Simulation summary

Compound; Symmetry; Case; Method; Electron affinity χ [eV]
(010)-oriented Ba2CaPd3O6 surface; Fmmm; terminated by half a plane of Ba over Ba, from the bulk band edges; hybrid DFT (HSE06); -0.4